{"formula": "amorphous indium zinc oxide with an atomic In:Zn ratio of 5:1", "case": "In atom (with a share of the trapped electrons; neighbours O at 2.13, 2.15, 2.34 and 2.54 Å; nearest metal In at 2.93 Å; 1.7 Å from the defect) at an O vacancy holding one H (charge -1; as H on metal; the missing O was bonded to 3 In; nearest metals In at 1.7 Å, In at 1.9 Å, In at 2.3 Å, Zn at 3.0 Å and In at 3.8 Å)", "xc": "HSE06 on r²SCAN geometries", "remark": "such values missed their lab check, which had only other elements; a learned potential made the glass; it may ionize in a larger cell; metals trap two of the electrons, and in HSE06 such forms are almost never as stable as charge +1; the sign means little, as η is near 1", "C_Q (e²qQ/h) of ¹¹⁵In [MHz]": -326, "η_Q": 0.88}
{"formula": "amorphous indium zinc oxide with an atomic In:Zn ratio of 2:1", "case": "In atom (bonded to 5 O; 3.51 Å from the defect) at interstitial H (charge +1; as a hydroxyl; nearest metals In at 2.7 Å, In at 2.8 Å, Zn at 2.8 Å, In at 2.9 Å and In at 3.1 Å)", "xc": "HSE06 on r²SCAN geometries", "remark": "such values missed their lab check, which had only other elements; a learned potential made the glass", "C_Q (e²qQ/h) of ¹¹⁵In [MHz]": -128}
{"formula": "amorphous In-Ga oxide (In:Ga = 1:5)", "case": "In atom (bonded to 6 O; 2.81 Å from the defect) at interstitial H (charge -1; as H on metal; nearest metals Ga at 1.7 Å, In at 1.8 Å, Ga at 2.3 Å, In at 2.8 Å and Ga at 3.6 Å)", "xc": "HSE06 on r²SCAN geometries", "remark": "such values missed their lab check, which had only other elements; a learned potential made the glass; usually not the lowest form at this charge", "C_Q (e²qQ/h) of ¹¹⁵In [MHz]": 248}
{"formula": "amorphous indium gallium oxide with an atomic In:Ga ratio of 3:1", "case": "In atom (bonded to 5 O; to 6 O without the defect; 2.60 Å from the defect) at an O vacancy holding one H (charge +1; as H on metal; the missing O was bonded to 3 In; nearest metals In at 2.2 Å, In at 2.5 Å, In at 2.6 Å, In at 2.8 Å and Ga at 3.0 Å)", "xc": "HSE06 on r²SCAN geometries", "remark": "such values missed their lab check, which had only other elements; a learned potential made the glass", "C_Q (e²qQ/h) of ¹¹⁵In [MHz]": 277}
{"formula": "amorphous phase of In-Ga-Zn-O with 3:1:1 cation stoichiometry", "case": "In atom (with a share of the trapped electrons; neighbours O at 2.13, 2.13 and 2.18 Å; nearest metal Ga at 2.60 Å; 2.73 Å from the defect) at interstitial H (charge -1; as a hydroxyl; nearest metals In at 2.7 Å, In at 2.7 Å, In at 2.7 Å, In at 2.8 Å and Ga at 3.1 Å)", "xc": "LAK on r²SCAN geometries", "remark": "such values missed their lab check, which had only other elements; a learned potential made the glass; metals trap two of the electrons, and in HSE06 such forms are almost never as stable as charge +1; includes a lasting rearrangement of the glass", "C_Q (e²qQ/h) of ¹¹⁵In [MHz]": -426, "η_Q": 0.24}
{"formula": "amorphous In-Ga-Zn oxide (In:Ga:Zn = 2:1:3)", "case": "In atom (bonded to 5 O at 2.05 to 2.27 Å), defect-free, quenched sample 3", "xc": "HSE06 on r²SCAN geometries", "remark": "such values missed their lab check, which had only other elements; a learned potential made the glass", "C_Q (e²qQ/h) of ¹¹⁵In [MHz]": -147}
{"formula": "amorphous In-Ga-Zn oxide (In:Ga:Zn = 3:2:1)", "case": "In atom (with a share of the trapped electrons; neighbours O at 2.15, 2.25 and 2.32 Å; nearest metal Ga at 2.67 Å; 3.34 Å from the defect) at interstitial H (charge -1; as a hydroxyl; nearest metals Ga at 2.4 Å, Ga at 2.5 Å, In at 2.6 Å, In at 2.9 Å and Ga at 3.3 Å)", "xc": "r2SCAN", "remark": "such values missed their lab check, which had only other elements; a learned potential made the glass; metals trap two of the electrons, and in HSE06 such forms are almost never as stable as charge +1", "C_Q (e²qQ/h) of ¹¹⁵In [MHz]": -425, "η_Q": 0.46}
{"formula": "amorphous phase of In-Ga-Zn-O with 2:1:2 cation stoichiometry", "case": "In atom (bonded to 5 O; 2.73 Å from the defect) at interstitial H (charge +1; as a hydroxyl; nearest metals Zn at 2.5 Å, Ga at 2.5 Å, Zn at 2.5 Å, In at 2.7 Å and In at 2.7 Å)", "xc": "LAK on r²SCAN geometries", "remark": "such values missed their lab check, which had only other elements; a learned potential made the glass; includes a lasting rearrangement of the glass", "C_Q (e²qQ/h) of ¹¹⁵In [MHz]": 147}